Computed values

- monoclinic WCu$_{4}$ in Pm, neutral Cu monovacancy (VCu) (next to 8 Cu and 2 W), 30-atom supercell, Cu-rich conditions: vdW-DF-cx (remark: doubtful: it includes the strain energy of another functional's geometry) defect formation energy 0.46 eV
- La2Ni3AuAs4 in P-4m2, neutral As vacancy (site 3 of 3), 40-atom cell, from the pure elements: MACE-MPA-0 (machine-learned potential) defect formation energy 1.04 eV